First-principles data

[r2SCAN] rutile SnO2 in P42/mnm, (100) surface, 4.8 Å film: ionization potential = 8.43 eV; vs experiment: SnO2 (P42/mnm): ionisation energy 8.6 eV
[PBEsol] tetragonal ordered TiPtGe0.5Si0.5 in P-4m2, neutral Pt antisite on the Ge site, referenced to the elemental phases, 48 atoms per supercell, biaxial ε_∥ = -0.75% in (001): energy of formation = 2.52 eV